First-principles data

Formula & System & Functional & Remark & Result \\
\hline
reduced-density amorphous InGaZnO$_4$ (ρ = 5.24 g cm⁻³) & Zn atom (neighbours O at 1.88, 1.90 and 1.91 Å; nearest metal Zn at 2.79 Å; 2.65 Å from the defect) at an O vacancy (charge +2; the missing O was bonded to 1 In, 1 Ga and 1 Zn; nearest metals In at 2.2 Å, Zn at 2.7 Å, Ga at 2.8 Å, Zn at 3.0 Å and Zn at 3.2 Å) & HSE06 on r2SCAN geometries & such values missed their lab check; a learned potential made the glass & quadrupole coupling C_Q of ⁶⁷Zn 49.5 MHz; field-gradient asymmetry η 0.22 \\
amorphous In-Ga-Zn oxide (In:Ga:Zn = 3:1:2) & Zn atom (bonded to 4 O; 3.53 Å from the defect) at an O vacancy (charge 0; the missing O was bonded to 1 In, 1 Ga and 2 Zn; nearest metals Ga at 1.7 Å, In at 1.9 Å, Zn at 2.4 Å, Zn at 2.9 Å and Zn at 2.9 Å) & LAK on r2SCAN geometries & such values missed their lab check; a learned potential made the glass; includes a lasting rearrangement of the glass & quadrupole coupling C_Q of ⁶⁷Zn 12.7 MHz \\
amorphous In-Ga-Zn-O (In:Ga:Zn = 1:1:4) & Zn atom (bonded to 4 O; 3.02 Å from the defect) at interstitial H (charge -1; as H on metal; nearest metals Ga at 1.5 Å, Ga at 2.3 Å, Zn at 2.5 Å, Zn at 3.0 Å and Ga at 3.1 Å) & LAK on r2SCAN geometries & such values missed their lab check; a learned potential made the glass; usually not the lowest form at this charge & quadrupole coupling C_Q of ⁶⁷Zn 24.3 MHz \\
amorphous In-Ga-Zn-O (In:Ga:Zn = 2:1:1) & Zn atom (bonded to 4 O; to 5 O without the defect; 3.99 Å from the defect) at an O vacancy (charge 0; the missing O was bonded to 2 In, 1 Ga and 1 Zn; nearest metals Zn at 1.4 Å, In at 2.3 Å, In at 2.4 Å, Ga at 2.4 Å and Zn at 3.5 Å) & HSE06 on r2SCAN geometries & such values missed their lab check; a learned potential made the glass; it may ionize in a larger cell; the sign means little, as η is near 1 & quadrupole coupling C_Q of ⁶⁷Zn -25.2 MHz \\
amorphous indium zinc oxide with an atomic In:Zn ratio of 1:5 & Zn atom (bonded to 4 O at 1.92 to 2.04 Å), quenched sample no. 1, free of defects & r2SCAN & such values missed their lab check; a learned potential made the glass & quadrupole coupling C_Q of ⁶⁷Zn -21.0 MHz; field-gradient asymmetry η 0.42 \\
amorphous In-Ga-Zn-O (In:Ga:Zn = 1:3:6) & Zn atom (bonded to 4 O; 3.13 Å from the defect) at an O vacancy holding one H (charge +1; as H on metal; the missing O was bonded to 2 Ga and 2 Zn; nearest metals Ga at 1.9 Å, Zn at 2.1 Å, Zn at 2.5 Å, Ga at 3.0 Å and Zn at 3.1 Å) & LAK on r2SCAN geometries & such values missed their lab check; a learned potential made the glass & quadrupole coupling C_Q of ⁶⁷Zn -25.5 MHz \\
amorphous indium zinc oxide with an atomic In:Zn ratio of 1:3 & Zn atom (bonded to 4 O; 2.97 Å from the defect) at an O vacancy holding two H (charge 0; as two H on metals; the missing O was bonded to 3 In and 1 Zn; nearest metals In at 2.1 Å, Zn at 2.1 Å, In at 2.2 Å, In at 2.6 Å and Zn at 2.9 Å) & r2SCAN & such values missed their lab check; a learned potential made the glass & quadrupole coupling C_Q of ⁶⁷Zn 13.6 MHz; field-gradient asymmetry η 0.81 \\
amorphous In-Ga-Zn oxide (In:Ga:Zn = 5:1:3) & Zn atom (bonded to 4 O at 1.93 to 2.04 Å) (the lower in coupling of 2 such), defect-free, quenched sample 3 & r2SCAN & such values missed their lab check; a learned potential made the glass & quadrupole coupling C_Q of ⁶⁷Zn -12.3 MHz; field-gradient asymmetry η 0.84 \\
amorphous gallium zinc oxide with an atomic Ga:Zn ratio of 1:5 & Zn atom (with a share of the trapped electrons; neighbours O at 1.97, 1.97 and 2.01 Å; nearest metal Zn at 2.51 Å; 5.08 Å from the defect) at an O vacancy holding one H (charge -1; as H on metal; the missing O was bonded to 4 Zn; nearest metals Zn at 1.8 Å, Zn at 1.8 Å, Zn at 2.2 Å, Zn at 2.7 Å and Zn at 3.3 Å) & LAK on r2SCAN geometries & such values missed their lab check; a learned potential made the glass; metals trap two of the electrons, and in HSE06 such forms are almost never as stable as charge +1; the sign means little, as η is near 1 & quadrupole coupling C_Q of ⁶⁷Zn 9.8 MHz; field-gradient asymmetry η 0.91 \\
amorphous In-Ga-Zn-O (In:Ga:Zn = 1:1:2) & Zn atom (bonded to 4 O; 3.84 Å from the defect) at interstitial H (charge +1; as a hydroxyl; nearest metals Ga at 2.4 Å, Zn at 2.5 Å, Ga at 3.2 Å, In at 3.3 Å and In at 3.6 Å) & HSE06 on r2SCAN geometries & such values missed their lab check; a learned potential made the glass & quadrupole coupling C_Q of ⁶⁷Zn -23.9 MHz \\
amorphous gallium zinc oxide with an atomic Ga:Zn ratio of 1:2 & Zn atom (bonded to 4 O at 1.89 to 2.07 Å), quenched sample no. 2, free of defects & LAK on r2SCAN geometries & such values missed their lab check; a learned potential made the glass; the sign means little, as η is near 1 & quadrupole coupling C_Q of ⁶⁷Zn 22.1 MHz \\
amorphous In-Ga-Zn oxide (In:Ga:Zn = 1:2:1) & Zn atom (bonded to 4 O; 2.92 Å from the defect) at interstitial H (charge +1; as a hydroxyl; nearest metals Ga at 2.4 Å, Ga at 2.4 Å, Zn at 2.4 Å, Ga at 2.7 Å and Zn at 2.9 Å) & r2SCAN & such values missed their lab check; a learned potential made the glass & quadrupole coupling C_Q of ⁶⁷Zn -21.0 MHz; field-gradient asymmetry η 0.12 \\
amorphous gallium zinc oxide with an atomic Ga:Zn ratio of 2:1 & Zn atom (bonded to 4 O; 3.64 Å from the defect) at an O vacancy (charge +2; the missing O was bonded to 3 Ga; nearest metals Ga at 2.4 Å, Ga at 2.5 Å, Ga at 2.6 Å, Ga at 2.8 Å and Zn at 3.0 Å) & r2SCAN & such values missed their lab check; a learned potential made the glass; includes a lasting rearrangement of the glass & quadrupole coupling C_Q of ⁶⁷Zn 27.9 MHz; field-gradient asymmetry η 0.46 \\